Computed values

- O_i in a-In-Ga-Zn-O (In:Ga:Zn = 2:3:1), at a site where it rests at charge 0 as a peroxide ion, with O bonded to Ga at 2.09 Å, In at 2.26 Å, In at 2.42 Å, and O bonded to In at 2.18 Å, In at 2.28 Å, Fermi level at the conduction band minimum, against ½O2: DD-PBE0 (remark: a learned potential made the glass; not checked against measurements, and a related check on crystals missed; one site in one model) defect formation energy E^f[X^q] for q = 0 0.93 eV
- 4H-SiC (P63mc), Al on Si's site next to B on Si's site, 4H polytype, charge -1, spin 1/2, on the hexagonal site of Si and the quasi-cubic site of Si, about Cs symmetry, nucleus: Al with 4 C at 1.97 to 2.02 Å, part of the defect, 3.13 Å from the atom with the most spin: DD-PBE0 on HSE06 geometries ²⁷Al quadrupolar coupling constant -3.30 MHz, integrated spin magnetization in the atom's Voronoi volume 0.007 electrons
- one Cs atom on suspended single-layer 1H-WS2 with a vacancy cluster of one W plus its six nearest-neighbour S atoms: HSE06+rVV10 on r2SCAN+rVV10 geometries (remark: not checked against measurements; the empty opening is metastable; leaving the opening costs more) cross-layer diffusion barrier starting at the landing site 1.70 eV
- bare RuAl(110), ordered monolayer of the sulfonic acid C18H38O3S (R-SO3H → RSO3* + ½ H2, R = octadecyl), 3.19 molecules per nm², 2 per cell: rev-vdW-DF2 (remark: r2SCAN+rVV10's magnetism here may be an artefact) number of gauche defects in the chains 0 per cell, number of adsorbate–surface bonds averaged over the molecules 2.5 per molecule, mean d(O_mol–Al_surf) 2.00 angstrom, mean d(O_mol–Ru_surf) 2.22 angstrom
- Ca/W co-doped tetragonal HfO2 (P42/nmc) with 6.25% Ca and 6.25% W on the cation sites, stress-free, one quasi-random Hf28Ca2W2O64 cell: r2SCAN+rVV10 (remark: the tetragonal cell is distorted, and is tetragonal only on average) CN_eff(Ca) 7.4, mean bond distance of Ca to its bonded neighbours 2.350 angstrom, CN_eff(Hf) 6.5, mean bond distance of Hf to its bonded neighbours 2.126 angstrom, CN_eff(W) 5.1, mean bond distance of W to its bonded neighbours 1.875 angstrom
- ordered In0.5Al0.5P (P-4m2, No. 115), Li_i defect: HSE06 + a hydrogenic model with r2SCAN's band mass (remark: a lower state may be missing; this method missed its lab check) (0/+) charge transition level above the VBM 2.22 eV, (0/+) charge transition level below the CBM 0.05 eV
- bare non-crystalline HfO2, O atom (in OH; bonded to H, and to Hf of the surface; accepting an H bond from O) of reacted H2O (split into OH (on Hf) and H (on O)), coverage 0.84 per nm²: PBEsol ΔSCF on r2SCAN+rVV10 geometries (remark: its lab check passed, but had no case like this; one small patch, and a learned potential made the glass; other products may be lower) binding energy Eb of the oxygen 1s level with respect to the vacuum level of the surface without adsorbates (calibrated to one measured line) 536.82 eV, O 1s binding energy shift relative to the substrate peak 1.05 eV
- clean GaAs(110) surface, reaction AsH3(g) → AsH2* + H* (dissociative adsorption; AsH2 goes to the Ga atom and H to the Sb atom) at two bonded surface atoms (bare Ga and bare Sb), 1.35 nm² cell: transition-state theory on ωB97M-V//r2SCAN+rVV10 (remark: r2SCAN+rVV10 missed its lab check on barriers) log10(rate/s⁻¹) per free site from the gas at 1 Torr, 400 °C -3.1, log10(rate/s⁻¹) per free site from the gas at 1 Torr, 550 °C -2.0, log10(rate/s⁻¹) per free site from the gas at 1 Torr, 700 °C -1.2, log k (base 10, s⁻¹) referenced to the adsorbed state, T = 400 °C 2.7, log k (base 10, s⁻¹) referenced to the adsorbed state, T = 550 °C 4.5, log k (base 10, s⁻¹) referenced to the adsorbed state, T = 700 °C 5.8
- Si52N56H16 model of Si-rich a-SiN:H with 13% hydrogen content, reaction Si-N + HCl → Si-Cl + H-N of one molecule with one Si-N bond, at one 1.73 Å bond picked as typical, with the attacked Si bonded to 1 H, 2 N and 1 Si, and the leaving N to 3 Si at angles of 108° and 127° to the bond, at the transition state: r2SCAN+rVV10 (remark: the glass is a bond-switching model; the highest of 2 saddles; the attacked bond doesn't fully break; a higher saddle may lie on the way) Si–N distance for the scissile bond (attacked to departing atom) 1.98 angstrom, Si–Cl distance (attacked atom to the molecule's Cl) 2.42 angstrom, r(Cl_mol···H_transferred) 2.02 angstrom, separation between the departing nitrogen and the hydrogen being transferred 1.04 angstrom
- alpha-Al2O3, C_O–Ga_Al complex, in its lowest form at each charge: HSE06 hybrid DFT (remark: the supercell may bias an open shell's anisotropy; not checked against measurements) defect level E(0/-1) − Ev, hydrostatic strain with ΔV/V₀ = -1.5% 3.494 eV, defect level E(0/-1) − Ev, hydrostatic strain with ΔV/V₀ = +1.5% 3.425 eV, (0/-1) charge transition level above the VBM at -2% biaxial strain in the (001) plane 3.594 eV, (0/-1) charge transition level above the VBM at +2% biaxial strain in the (001) plane 3.138 eV, thermodynamic transition level (0/-1) relative to the valence band maximum, uniaxial stress along [100] giving -1% strain, energetically preferred orientation 3.480 eV, thermodynamic transition level (0/-1) relative to the valence band maximum, uniaxial stress along [100] giving +1% strain, energetically preferred orientation 3.398 eV
- one Ir interstitial in organosilicate glass (SiCOH) with one CH3 per Si, mean over cells' lowest sites: HSE06 on r2SCAN geometries (remark: not checked against measurements; the glass is a bond-switching model) (+/2+) charge transition level above the VBM 0.23 eV, (0/+) charge transition level above the VBM 3.02 eV, (-/0) charge transition level above the VBM 4.31 eV
- amorphous phase of In-Ga-Zn-O with 10:1:1 cation stoichiometry, O atom (bonded to 3 In and 1 Zn; 2.80 Å from the defect) at an O vacancy holding two H (charge 0; as two H on metals; the missing O was bonded to 2 In and 1 Ga; nearest metals In at 1.8 Å, In at 2.1 Å, Ga at 2.9 Å, In at 3.2 Å and In at 3.5 Å): r2SCAN meta-GGA (remark: not checked against measurements; a learned potential made the glass; with the core hole its sign may differ) O 1s binding energy shift without final-state effects, relative to the O average in the defect-free film 0.35 eV, initial-state O 1s core-level binding energy shift relative to the same atom in the defect-free structure -0.16 eV